Formula, Symmetry, System, Functional, Remark, Result
CaSn3(110) surface, "Pm-3m, #221", "outermost layer half a plane of Sn, subsurface CaSn", r²SCAN, -, workfunction 3.8 eV
Sr4SbAsO, I4mm, O vacancy, DD-RSH-CAM, further charges may be stable, (+2/+1) thermodynamic transition level above the valence band edge 0.35 eV; (+2/+1) thermodynamic transition level below the conduction band edge 1.60 eV; (+1/0) thermodynamic transition level above the valence band edge 1.68 eV; donor ionization energy (+1/0) 0.27 eV
RuOF2(001) surface, "Immm, #71", "outermost layer F, subsurface RuO", r²SCAN+rVV10, -, surface formation energy 0.2 J/m²
RuSn2(101) surface, "I4/mcm, #140", "outermost layer Sn, subsurface Ru", r²SCAN, -, surface formation energy 1.0 J/m²